Calculated properties

r²SCAN, for its lowest face predicts that Fe₂Lu₃Si₃ (Cmcm, #63) has a surface energy of 1.28 J/m² and a work function of 3.04 eV.